Relaxed structures from a DFT study of Zn on Hf's site near the interface of amorphous HfO2 on amorphous InGaZnO4

They can include metastable forms and reference structures, such as a clean host or a free molecule. Learned potentials proposed many of the starting structures, and made any amorphous part.

A periodic cell (Ga20Hf39In20O160Zn21, charge +2), relaxed in r2SCAN:
260
Lattice="11 0 0 0 11 0 0 0 26.3517" pbc="T T T"
O 7.843 1.015 0.038
O 6.067 8.396 0.175
In 1.726 9.357 0.177
O 5.316 0.085 0.547
O 4.413 5.733 0.479
O 3.465 8.341 0.604
Ga 0.936 4.314 0.679
In 9.397 2.23 0.891
O 10.412 5.59 0.897
Zn 5.213 2.074 0.964
O 0.232 7.982 1.09
O 7.654 9.798 1.568
Zn 7.008 7.537 1.675
O 7.208 5.449 1.758
In 9.742 9.591 1.839
O 0.782 10.309 1.834
In 1.923 1.052 1.907
O 1.892 5.392 1.912
In 4.825 9.558 1.861
Zn 7.23 0.601 2.038
O 0.892 2.9 2.011
O 3.712 2.154 2.207
In 3.673 6.604 2.248
O 6.706 2.451 2.252
Ga 9.038 5.528 2.269
O 8.828 7.486 2.292
Ga 0.688 6.77 2.424
O 9.226 0.878 2.638
O 9.264 3.671 2.651
O 5.379 7.766 2.823
Zn 2.946 3.77 2.893
Zn 6.217 4.189 2.946
O 3.221 10.461 2.859
O 2.017 7.835 3.094
O 5.878 10.903 3.401
O 4.52 4.862 3.462
O 10.496 5.955 3.625
Ga 1.618 9.616 3.575
Zn 4.242 0.95 3.739
In 0.133 3.859 3.799
Zn 8.213 2.449 3.884
O 10.376 9.313 3.906
O 1.235 0.638 4.091
O 7.706 6.02 4.544
In 9.169 7.629 4.529
In 10.211 0.385 4.603
O 2.013 4.041 4.587
In 5.821 7.222 4.805
O 3.7 6.828 4.936
Ga 6.861 10.407 4.852
O 6.777 3.298 4.977
O 7.334 8.685 4.966
O 8.188 0.705 5.236
O 10.196 2.655 5.192
O 3.746 1.757 5.402
O 2.08 9.438 5.428
In 3.672 4.816 5.56
Ga 7.29 4.824 5.882
In 2.031 0.629 6.095
Zn 5.437 2.179 6.072
Ga 3.015 8.014 6.118
O 5.984 0.099 6.335
O 5.664 5.608 6.321
O 9.941 7.533 6.483
O 10.974 10.75 6.499
O 4.785 8.467 6.707
Zn 0.414 8.809 6.792
Ga 10.638 3.069 6.947
Ga 7.747 0.987 7.1
O 0.088 4.781 7.426
O 8.355 4.893 7.387
O 1.849 7.444 7.404
Ga 4.887 10.14 7.476
O 1.004 1.936 7.605
O 3.303 4.509 7.585
Ga 9.774 6.109 7.59
O 6.47 2.267 7.699
Zn 5.559 6.953 7.749
O 3.15 10.721 7.705
O 9.197 2.177 7.767
Zn 1.756 5.619 8.091
O 8.464 10.597 8.07
In 10.406 0.401 8.447
O 7.207 7.267 8.694
O 0.595 9.542 8.837
In 7.809 3.479 8.929
O 5.749 10.418 9.059
Zn 2.022 2.278 9.17
Ga 4.204 4.531 9.277
O 4.522 6.439 9.284
O 10.259 6.683 9.335
In 7.578 9.188 9.264
Ga 2.376 10.001 9.255
Zn 5.504 1.408 9.439
O 3.938 2.67 9.554
O 6.104 4.472 10.022
O 3.643 8.904 9.993
O 2.399 5.403 10.112
Ga 10.9 8.34 10.077
O 2.151 0.468 10.291
O 7.178 1.954 10.274
O 10.096 0.942 10.413
Ga 3.151 7.145 10.544
O 9.016 3.975 10.596
In 6.339 6.591 10.564
O 9.279 9.046 10.612
Ga 9.633 5.699 10.784
O 1.352 2.758 10.955
O 1.395 7.912 11.082
O 6.491 8.773 11.097
Ga 4.931 9.848 11.059
O 5.059 0.678 11.299
In 8.319 0.65 11.368
Zn 0.644 0.599 11.565
In 3.379 1.841 11.584
Ga 1.705 4.418 11.639
O 8.187 6.441 11.631
Zn 6.765 3.344 11.704
O 10.999 5.216 11.914
O 4.547 6.776 11.904
O 3.501 3.929 12.132
In 9.864 3.231 12.448
In 8.587 8.45 12.56
O 0.275 9.952 12.581
O 4.261 9.472 12.774
O 7.924 2.17 12.892
Ga 4.461 5.237 12.885
Ga 1.048 8.327 12.968
O 8.09 10.507 13.041
O 6.191 4.54 13.148
O 10.773 1.552 13.198
O 2.651 1.011 13.344
O 10.386 7.481 13.37
Zn 5.511 8.25 13.439
O 2.011 6.696 13.453
O 1.178 3.915 13.593
Zn 7.768 5.803 13.712
O 7.205 7.631 13.845
O 9.38 4.599 13.992
Zn 10.255 10.72 13.964
Hf 0.22 5.721 14.129
Zn 3.269 10.314 14.163
Hf 1.415 2.119 14.461
Hf 7.426 0.975 14.632
O 4.251 5.51 14.717
O 1.85 8.86 14.745
O 5.652 2.257 15.052
Hf 2.986 7.123 15.265
O 4.709 8.22 15.279
Hf 5.681 4.237 15.364
O 8.968 10.889 15.416
O 0.662 0.313 15.543
O 8.424 2.36 15.743
O 7.337 5.229 15.695
O 6.086 10.842 15.729
O 2.868 2.602 15.85
O 1.64 5.653 15.833
O 0.082 2.794 15.929
O 10.191 6.019 15.914
O 3.362 10.713 16.082
Hf 9.185 4.269 16.191
Hf 4.508 1.27 16.503
Hf 10.001 1.16 16.606
Hf 1.288 9.726 16.71
Hf 5.814 9.052 16.751
O 7.49 8.062 16.918
O 2.393 7.853 17.138
O 10.796 8.261 17.132
O 5.373 4.269 17.302
Hf 0.585 6.402 17.443
Hf 1.751 3.343 17.472
O 10.868 4.33 17.653
O 5.053 7.416 17.877
O 10.438 10.597 17.864
O 5.823 1.46 18.043
O 8.296 4.616 17.965
Hf 6.753 6.118 18.088
Hf 9.026 8.766 18.126
O 9.316 1.983 18.343
O 3.464 2.282 18.276
O 2.229 10.225 18.372
O 5.084 9.914 18.546
O 1.018 1.94 18.619
O 2.095 5.14 18.55
O 7.93 10.403 18.587
Hf 3.509 8.504 18.96
Hf 5.217 3.238 19.091
O 8.11 7.175 19.166
Hf 9.804 3.801 19.31
O 10.579 6.102 19.327
Hf 6.247 0.26 19.748
Hf 9.592 0.422 19.67
Hf 2.533 0.836 19.675
O 5.835 5.305 19.654
O 1.661 7.759 19.7
O 9.959 8.864 19.981
O 6.805 2.489 20.14
O 4.522 1.26 20.426
Hf 1.376 5.737 20.374
O 0.443 0.165 20.627
O 8.615 4.79 20.556
O 4.255 7.576 20.623
O 4.096 3.88 20.701
O 0.42 3.995 20.714
O 2.975 9.935 20.67
O 9.591 2.227 20.834
Hf 9.247 6.718 20.889
O 8.018 0.125 20.951
Hf 0.776 9.102 21.027
O 2.243 1.984 21.352
Hf 4.71 5.708 21.526
O 5.827 9.985 21.581
Hf 7.582 3.455 21.716
O 0.153 7.003 21.755
O 7.826 7.799 21.837
Hf 0.35 2.207 21.87
O 2.559 5.923 21.981
Hf 4.131 2.502 22.216
Hf 4.166 8.986 22.206
O 6.522 5.115 22.256
Hf 7.789 9.745 22.432
O 2.047 8.652 22.603
O 9.967 9.502 22.573
O 6.108 2.372 22.816
O 8.974 5.63 22.884
O 5.101 7.261 22.994
O 4.153 4.306 23.216
O 8.594 2.879 23.371
Hf 1.515 6.922 23.448
O 0.491 0.768 23.453
O 3.523 0.802 23.521
O 0.306 3.341 23.531
Hf 7.252 6.649 23.518
O 2.971 2.05 23.932
O 8.399 0.019 24.036
O 7.169 8.656 24.146
O 4.084 9.235 24.32
Hf 9.654 4.386 24.381
Hf 10.322 10.341 24.359
O 6.053 0.229 24.555
Hf 7.12 2.021 24.628
O 0.102 5.975 24.623
O 2.991 6.394 24.716
O 5.883 5.846 24.89
O 0.575 8.608 24.864
Hf 1.08 1.956 25.033
Zn 4.231 0.034 25.214
Hf 4.029 4.506 25.223
O 8.478 6.267 25.29
Hf 4.625 7.529 25.278
O 5.453 2.995 25.619
O 8.19 3.571 25.725
Hf 7.247 9.994 25.785
O 10.727 0.727 25.945
O 2.297 3.625 25.883
Hf 10.155 7.238 25.881
O 9.256 9.191 25.908
O 10.73 3.305 25.97
O 2.406 0.429 26.089
Zn 6.982 5.014 26.259

A periodic cell (Ga20Hf39In20O160Zn21, charge -2), relaxed in r2SCAN:
260
Lattice="11 0 0 0 11 0 0 0 26.3517" pbc="T T T"
O 7.934 1.066 0.04
O 6.033 8.409 0.115
In 1.802 9.415 0.092
O 4.386 5.661 0.449
O 5.519 0.074 0.73
Ga 0.841 4.341 0.72
O 3.422 8.273 0.682
Zn 5.176 1.986 0.897
In 9.554 2.139 0.884
O 10.386 5.619 0.88
O 0.245 7.988 1.087
O 7.194 5.486 1.638
Zn 7.028 7.584 1.583
O 7.728 9.742 1.554
In 4.81 9.544 1.846
In 9.764 9.564 1.822
O 0.795 10.299 1.817
In 1.917 1.058 1.862
Zn 7.175 0.551 2.035
O 0.745 2.842 1.994
O 1.834 5.366 1.999
O 3.676 2.175 2.196
Ga 8.997 5.525 2.222
In 3.632 6.605 2.159
O 8.818 7.445 2.337
O 6.561 2.438 2.353
Ga 0.661 6.798 2.452
O 9.231 3.7 2.634
O 9.205 0.937 2.693
Zn 6.103 4.246 2.654
O 5.369 7.727 2.781
Zn 2.947 3.8 2.873
O 3.22 10.476 2.852
O 2.003 7.824 3.158
O 4.529 4.897 3.469
O 5.87 10.829 3.495
Ga 1.627 9.627 3.557
Zn 4.291 0.971 3.696
Zn 8.079 2.467 3.729
O 10.499 5.949 3.652
In 0.105 3.861 3.788
O 10.367 9.308 3.916
O 1.232 0.62 4.091
O 7.707 5.939 4.526
In 9.151 7.602 4.51
In 10.197 0.409 4.582
O 2.011 3.986 4.585
In 5.818 7.093 4.711
Ga 6.865 10.323 4.907
O 3.705 6.793 5.003
O 7.293 8.581 5.037
O 6.894 3.14 5.145
O 10.25 2.643 5.213
O 8.217 0.572 5.307
O 3.769 1.746 5.4
O 2.088 9.436 5.44
In 3.669 4.763 5.554
Ga 7.31 4.751 5.872
In 2.042 0.629 6.071
Zn 5.469 2.119 6.082
Ga 3.02 8.012 6.136
O 5.676 5.537 6.32
O 5.997 0.062 6.39
O 9.939 7.53 6.475
O 10.984 10.756 6.504
Zn 0.411 8.819 6.745
O 4.755 8.462 6.774
Ga 10.66 3.068 6.947
Ga 7.761 0.977 7.102
O 0.092 4.782 7.445
O 8.356 4.903 7.403
O 1.829 7.453 7.415
Ga 4.878 10.131 7.514
O 1.023 1.935 7.617
O 3.286 4.49 7.59
Ga 9.775 6.111 7.584
Zn 5.587 6.93 7.7
O 3.149 10.747 7.721
O 6.47 2.223 7.757
O 9.214 2.18 7.775
Zn 1.762 5.629 8.085
O 8.467 10.622 8.146
In 10.424 0.408 8.442
O 7.21 7.265 8.691
In 7.816 3.469 8.925
O 0.6 9.551 8.851
O 5.74 10.4 9.1
Zn 2.046 2.286 9.167
O 4.527 6.439 9.249
Ga 4.215 4.534 9.259
O 10.261 6.695 9.33
In 7.568 9.182 9.276
Ga 2.378 10.006 9.257
Zn 5.526 1.398 9.456
O 3.949 2.681 9.568
O 6.11 4.473 10.008
O 3.641 8.905 9.996
O 2.409 5.403 10.111
Ga 10.905 8.346 10.079
O 2.172 0.473 10.299
O 7.202 1.967 10.302
O 10.123 0.941 10.416
Ga 3.161 7.143 10.531
O 9.053 3.973 10.575
In 6.334 6.587 10.554
O 9.28 9.037 10.621
Ga 9.642 5.701 10.774
O 1.354 2.769 10.945
O 1.399 7.904 11.078
O 6.492 8.757 11.103
Ga 4.934 9.853 11.084
O 5.076 0.684 11.328
In 8.346 0.646 11.366
Zn 0.671 0.61 11.572
In 3.401 1.846 11.583
Ga 1.71 4.423 11.64
O 8.189 6.43 11.617
Zn 6.76 3.32 11.713
O 0.012 5.237 11.903
O 4.543 6.746 11.871
O 3.493 3.923 12.157
In 9.883 3.233 12.439
In 8.581 8.44 12.562
O 0.281 9.947 12.562
O 4.231 9.423 12.763
O 7.949 2.165 12.893
Ga 4.464 5.236 12.889
Ga 1.062 8.325 12.965
O 8.065 10.495 13.022
O 6.185 4.527 13.125
O 10.784 1.552 13.186
O 2.637 1.008 13.319
O 2.015 6.688 13.447
O 10.392 7.488 13.367
Zn 5.515 8.259 13.476
O 1.164 3.912 13.58
Zn 7.759 5.776 13.701
O 7.207 7.608 13.834
O 9.393 4.602 13.97
Zn 10.292 10.719 13.964
Hf 0.224 5.724 14.134
Zn 3.295 10.317 14.153
Hf 1.433 2.121 14.468
Hf 7.426 0.968 14.625
O 4.263 5.527 14.715
O 1.852 8.86 14.725
O 5.655 2.26 15.046
Hf 2.985 7.141 15.273
O 4.699 8.232 15.302
Hf 5.665 4.234 15.401
O 8.983 10.893 15.383
O 0.677 0.328 15.511
O 7.343 5.191 15.649
O 8.425 2.359 15.721
O 6.096 10.828 15.704
O 2.881 2.643 15.823
O 1.639 5.656 15.827
O 0.08 2.81 15.906
O 10.19 6.022 15.903
O 3.357 10.746 16.045
Hf 9.19 4.27 16.192
Hf 4.52 1.28 16.517
Hf 10.007 1.173 16.583
Hf 1.295 9.74 16.718
Hf 5.832 9.041 16.775
O 7.514 8.062 16.902
O 2.389 7.861 17.125
O 10.793 8.267 17.116
O 5.364 4.257 17.32
Hf 1.762 3.372 17.469
Hf 0.588 6.423 17.457
O 10.873 4.346 17.643
O 10.473 10.609 17.808
O 8.297 4.622 17.943
O 5.086 7.392 17.873
O 5.837 1.46 18.018
Hf 9.025 8.761 18.131
O 3.453 2.289 18.241
Hf 6.736 6.105 18.153
O 9.315 1.986 18.296
O 2.239 10.284 18.328
O 2.097 5.161 18.546
O 5.098 9.904 18.517
O 7.942 10.406 18.538
O 1.006 1.982 18.603
Hf 3.533 8.495 19.028
Hf 5.196 3.207 19.165
O 8.097 7.192 19.192
Hf 9.819 3.785 19.306
O 10.563 6.14 19.306
Hf 9.651 0.419 19.645
Hf 2.541 0.849 19.679
O 5.844 5.27 19.679
O 1.623 7.784 19.653
Hf 6.287 0.248 19.754
O 9.956 8.97 19.953
O 6.828 2.489 20.152
O 4.534 1.267 20.333
Hf 1.375 5.79 20.381
O 8.616 4.774 20.529
O 0.501 0.177 20.587
O 4.221 7.543 20.606
O 2.97 9.93 20.594
O 0.407 4.056 20.698
O 9.685 2.207 20.756
O 4.145 3.829 20.778
O 8.088 0.172 20.908
Hf 9.24 6.681 20.925
Hf 0.763 9.137 21.032
O 2.238 2.03 21.339
O 5.956 9.941 21.439
Hf 4.664 5.724 21.598
Hf 7.507 3.534 21.74
O 0.144 7.032 21.736
O 7.898 7.844 21.846
Hf 0.366 2.259 21.884
O 2.521 5.933 21.996
O 6.526 5.224 22.255
Hf 4.12 9.319 22.331
Hf 4.088 2.318 22.359
Hf 7.852 9.789 22.396
O 10.054 9.57 22.548
O 2.046 8.694 22.567
O 3.957 0.27 22.8
O 6.13 2.425 22.852
O 8.956 5.662 22.852
O 5.078 7.395 23.055
O 4.19 4.353 23.183
O 8.672 2.91 23.259
O 0.566 0.841 23.436
O 0.38 3.43 23.507
Hf 1.529 6.977 23.464
Hf 7.23 6.747 23.554
O 8.461 0.125 23.986
O 7.195 8.783 24.106
O 3.172 2.309 24.228
Hf 9.666 4.42 24.345
Hf 10.343 10.44 24.364
O 3.873 9.206 24.494
Hf 7.217 2.001 24.603
O 0.086 6.032 24.584
O 6.038 0.348 24.664
O 2.936 6.324 24.717
Zn 4.066 0.243 24.798
O 0.606 8.642 24.846
O 5.881 5.873 24.858
Hf 1.244 2.064 24.99
Hf 3.955 4.341 25.139
O 8.485 6.378 25.25
Hf 4.565 7.463 25.28
O 8.217 3.631 25.61
O 5.563 3.104 25.715
Hf 10.161 7.303 25.844
Hf 7.189 10.07 25.799
O 10.839 0.76 25.932
O 10.73 3.323 25.915
O 9.287 9.249 25.855
O 2.462 0.463 26.104
O 2.236 3.701 26.051
Zn 6.84 4.875 26.195

A periodic cell (Ga20Hf39In20O160Zn21, charge -1, net moment 1 μB), relaxed in r2SCAN:
260
Lattice="11 0 0 0 11 0 0 0 26.3517" pbc="T T T"
O 7.927 1.063 0.024
O 6.044 8.421 0.137
In 1.751 9.407 0.143
O 4.395 5.749 0.478
O 5.5 0.087 0.701
Ga 0.914 4.314 0.678
O 3.43 8.322 0.664
Zn 5.184 2.006 0.918
In 9.518 2.176 0.88
O 10.42 5.614 0.891
O 0.244 7.998 1.078
Zn 7.041 7.622 1.633
O 7.721 9.757 1.555
O 7.216 5.511 1.674
In 9.754 9.581 1.844
O 0.773 10.31 1.846
In 1.924 1.053 1.902
O 1.877 5.371 1.937
In 4.807 9.578 1.859
Zn 7.18 0.569 2.03
O 0.807 2.864 1.987
O 3.695 2.171 2.212
Ga 9.023 5.533 2.25
In 3.642 6.644 2.218
O 6.611 2.462 2.316
O 8.849 7.467 2.34
Ga 0.664 6.766 2.41
O 9.248 3.692 2.631
O 9.222 0.932 2.678
Zn 6.134 4.253 2.694
O 5.38 7.77 2.805
Zn 2.961 3.803 2.873
O 3.206 10.468 2.881
O 1.985 7.818 3.134
O 4.535 4.907 3.455
O 5.87 10.861 3.484
O 10.512 5.94 3.641
Ga 1.597 9.615 3.577
Zn 4.273 0.967 3.728
Zn 8.094 2.463 3.75
In 0.122 3.851 3.783
O 10.389 9.32 3.932
O 1.233 0.643 4.105
O 7.722 5.971 4.535
In 9.176 7.613 4.522
In 10.201 0.423 4.593
O 2.023 4.021 4.574
In 5.834 7.148 4.744
Ga 6.872 10.357 4.896
O 3.709 6.816 4.97
O 7.325 8.623 5.021
O 6.859 3.186 5.108
O 10.247 2.656 5.215
O 8.211 0.625 5.29
O 3.762 1.754 5.418
O 2.075 9.432 5.443
In 3.683 4.788 5.548
Ga 7.31 4.775 5.871
In 2.037 0.634 6.086
Zn 5.464 2.142 6.085
Ga 3.023 8.014 6.13
O 5.679 5.571 6.314
O 5.998 0.077 6.381
O 9.951 7.532 6.485
O 10.981 10.762 6.51
O 4.771 8.466 6.747
Zn 0.418 8.823 6.763
Ga 10.658 3.073 6.954
Ga 7.759 0.986 7.105
O 8.356 4.906 7.402
O 1.848 7.452 7.418
O 0.096 4.785 7.45
Ga 4.884 10.135 7.503
O 1.02 1.94 7.622
O 3.302 4.501 7.582
Ga 9.778 6.111 7.591
O 6.472 2.237 7.749
Zn 5.58 6.939 7.717
O 3.149 10.732 7.717
O 9.213 2.184 7.779
Zn 1.768 5.626 8.083
O 8.466 10.62 8.131
In 10.419 0.41 8.449
O 7.207 7.269 8.697
In 7.813 3.473 8.929
O 0.599 9.547 8.851
O 5.74 10.402 9.091
Zn 2.039 2.283 9.175
Ga 4.214 4.532 9.262
O 4.524 6.439 9.258
O 10.257 6.694 9.337
In 7.567 9.188 9.276
Ga 2.38 10.001 9.258
Zn 5.521 1.397 9.455
O 3.945 2.679 9.568
O 6.107 4.473 10.017
O 3.641 8.902 10.003
O 2.408 5.398 10.114
Ga 10.901 8.345 10.082
O 2.168 0.469 10.299
O 7.196 1.964 10.3
O 10.115 0.939 10.423
Ga 3.157 7.14 10.536
O 9.045 3.972 10.582
In 6.332 6.59 10.559
O 9.277 9.04 10.623
Ga 9.638 5.7 10.78
O 1.347 2.761 10.955
O 1.394 7.9 11.083
O 6.492 8.763 11.108
Ga 4.929 9.849 11.093
O 5.074 0.679 11.329
In 8.333 0.643 11.368
Zn 0.665 0.602 11.573
In 3.398 1.839 11.585
Ga 1.706 4.417 11.64
O 8.184 6.427 11.624
Zn 6.755 3.32 11.714
O 0.007 5.229 11.909
O 4.541 6.745 11.881
O 3.487 3.915 12.16
In 9.876 3.227 12.439
In 8.572 8.436 12.561
O 0.282 9.946 12.573
O 4.226 9.417 12.772
O 7.938 2.16 12.899
Ga 4.46 5.228 12.889
Ga 1.052 8.319 12.968
O 8.085 10.496 13.036
O 6.181 4.521 13.137
O 10.774 1.547 13.194
O 2.635 1.002 13.325
O 10.384 7.481 13.371
O 2.006 6.682 13.455
Zn 5.504 8.244 13.477
O 1.161 3.908 13.586
Zn 7.756 5.776 13.7
O 7.2 7.607 13.841
O 9.384 4.595 13.978
Zn 10.262 10.715 13.956
Hf 0.215 5.716 14.135
Zn 3.281 10.31 14.154
Hf 1.422 2.114 14.462
Hf 7.425 0.969 14.632
O 4.253 5.516 14.717
O 1.842 8.85 14.738
O 5.652 2.257 15.056
Hf 2.975 7.125 15.274
O 4.691 8.216 15.312
Hf 5.662 4.233 15.396
O 8.975 10.891 15.401
O 0.667 0.319 15.524
O 8.425 2.357 15.732
O 7.336 5.195 15.657
O 6.089 10.83 15.717
O 2.874 2.627 15.827
O 1.632 5.641 15.838
O 0.082 2.805 15.914
O 10.185 6.015 15.911
O 3.356 10.732 16.052
Hf 9.176 4.27 16.195
Hf 4.507 1.274 16.511
Hf 10.007 1.169 16.593
Hf 1.275 9.722 16.706
Hf 5.811 9.045 16.772
O 7.487 8.054 16.913
O 2.377 7.846 17.132
O 10.78 8.255 17.124
O 5.363 4.274 17.327
Hf 1.744 3.356 17.461
Hf 0.58 6.408 17.461
O 10.856 4.331 17.653
O 10.441 10.594 17.827
O 5.061 7.404 17.901
O 5.825 1.469 18.025
O 8.28 4.623 17.953
Hf 9.01 8.756 18.127
O 3.445 2.289 18.247
Hf 6.717 6.11 18.15
O 9.302 1.984 18.311
O 2.223 10.248 18.328
O 5.073 9.918 18.523
O 1.001 1.937 18.577
O 2.083 5.142 18.554
O 7.92 10.4 18.552
Hf 3.502 8.498 19.007
Hf 5.181 3.221 19.152
O 8.085 7.185 19.189
Hf 9.788 3.795 19.313
O 10.552 6.114 19.319
Hf 9.613 0.421 19.647
Hf 6.263 0.258 19.736
Hf 2.522 0.834 19.662
O 5.813 5.29 19.693
O 1.619 7.756 19.664
O 9.941 8.907 19.961
O 6.809 2.499 20.146
O 4.52 1.282 20.34
Hf 1.358 5.756 20.388
O 8.596 4.788 20.547
O 0.462 0.16 20.586
O 4.213 7.577 20.646
O 2.947 9.913 20.594
O 0.398 4.019 20.697
O 9.637 2.207 20.777
O 4.106 3.851 20.772
O 8.046 0.151 20.917
Hf 9.23 6.701 20.918
Hf 0.749 9.114 21.024
O 2.224 1.998 21.324
O 5.891 9.955 21.469
Hf 4.651 5.713 21.595
Hf 7.511 3.514 21.742
O 0.139 7.013 21.744
O 7.85 7.829 21.845
Hf 0.349 2.218 21.872
O 2.522 5.924 22
Hf 4.087 2.366 22.313
O 6.495 5.188 22.282
Hf 4.126 9.154 22.275
Hf 7.835 9.78 22.416
O 10.013 9.527 22.544
O 2.036 8.678 22.572
O 4.085 0.265 22.694
O 6.112 2.425 22.839
O 8.948 5.657 22.874
O 5.061 7.355 23.041
O 4.131 4.295 23.243
O 8.639 2.898 23.293
O 0.532 0.789 23.42
O 0.367 3.378 23.501
Hf 7.229 6.723 23.546
Hf 1.515 6.961 23.473
O 8.445 0.073 23.996
O 3.128 1.953 24.092
O 7.154 8.75 24.113
Hf 9.686 4.383 24.342
O 3.931 9.254 24.422
Hf 10.322 10.393 24.362
O 6.04 0.344 24.644
Hf 7.164 2.025 24.628
O 0.084 6.003 24.593
O 2.955 6.385 24.729
Zn 4.089 0.229 24.838
O 0.599 8.615 24.847
O 5.863 5.881 24.881
Hf 1.227 1.969 24.985
Hf 4.037 4.467 25.221
O 8.464 6.356 25.275
Hf 4.581 7.536 25.302
O 5.54 3.089 25.692
O 8.245 3.622 25.655
Hf 7.195 10.073 25.796
O 10.814 0.731 25.913
O 10.769 3.305 25.919
O 2.312 3.649 25.948
Hf 10.156 7.283 25.857
O 9.271 9.217 25.857
O 2.437 0.437 26.148
Zn 6.983 4.996 26.195
